Calculated properties

MS1 predicts that a silicon substitutional on germanium (4-fold site) in ordered CaPd2Sn0.5Ge1.5 [P-4m2] (1 out of 12) (remark: doubtful: it includes the strain energy of another functional's geometry) has an energy of substitution of 0.3 eV.